Simulation summary

initially clean Si(100)-p(2×2) (asymmetric dimers) with 5.1 HF/nm² added, recoil ejection of F from the surface, momentum imparted along the outward normal to the topmost atom, F, held to the surface by 1 F-Si bond, 1.18 nm² surface cell at 0 K by r2SCAN meta-GGA (remark: this method missed its lab check on differences between elements' cohesive energies) => unrelaxed removal energy of neutral F (all atoms fixed) 6.22 eV